First-principles data

Formula & Space group & System & Theory & Volume [Å³ per atom] \\
\hline
Ir$_2$GeSi & P2$_1$, no. 4 & -0.75% biaxial strain in the (001) plane & PET-MAD-S 1.6 (machine-learned potential) & 13.9 \\